crystal & system & functional & remark & result \\
\hline
α-AlF3(01-12) with one added AlF3 unit & ligand transfer F* + AlCl3 → Cl* + AlFCl2, which hands Cl to the added Al atom (originally bonded to 5 F), 1.92 nm² cell & transition-state theory on HSE06-D3(BJ)//r2SCAN+rVV10 & r2SCAN+rVV10 missed its lab check on barriers; a higher saddle may lie on the way; a lower path may exist; the barrier may be largely the molecule's release from another site; the products lie above the transition state & log10 of the surface reaction rate constant in s⁻¹ at 150 °C, from the adsorbed state -8.6; log10 of the surface reaction rate constant in s⁻¹ at 250 °C, from the adsorbed state -4.3; log10 of the surface reaction rate constant in s⁻¹ at 350 °C, from the adsorbed state -1.4 \\
OH-terminated α-cristobalite SiO2(101) with 4.9 single Si-OH groups per nm² & loss peak (mostly the antisymmetric C-H stretch of CH3 bonded to Si) in the infrared difference spectrum (after less before, reacting groups only, field normal to the surface, 20 cm-1 line width) of the step O-SiMe3* + ZrCp(NMe2)3 → O-Zr(C5H5)(NMe2)2* + SiMe3(NMe2) (earlier: SiMe3(NMe2) binds at O-H and loses NMe2 as HNMe2), 1.6 nm² cell & r2SCAN+rVV10 & not checked against measurements; the product may have lower forms & IR band strength lost per cell, taken as that of one line with the same peak amplitude 13 km/mol \\